Compound	Symmetry	Case	Method	Remark	Result
Pt$_2$NiSn	P4/mmm	-	HSE	-	Debye temperature derived from elastic moduli 309.3 K
CoNi$_2$Pd	P4/mmm	-	WC	-	theoretical VBM–CBM gap 0.0 eV
MoCr$_2$C	Cmcm	+1.5% uniaxial deformation along [100]	r²SCAN	-	mean atomic volume 11 Å3/atom
FeMn	R-3m	-	MACE-MPA-0 (machine-learned potential)	not the ground state	mean atomic volume 11 Å3/atom
cubic MoC	-	-	OFR2	-	DOS near E$_F$ (about ±0.2 eV) 0.662 states/eV per atom; average band velocity magnitude at E$_F$ 5.605 10⁵ m/s; energy relative to the WC-type phase 314.0 meV per atom
BaPdGa	P21/c	-	rev-vdW-DF2	doubtful: it includes the strain energy of another functional's geometry	formation energy -0.6 eV atom⁻¹
ZrTaAg$_8$	Cmmm	-	r²SCAN	-	DOS near E$_F$ (about ±0.2 eV) 0.607 states/eV per atom
TaAlCo$_3$Ni	R3m	-	GGA-PBEsol	-	mean atomic volume 12 Å3/atom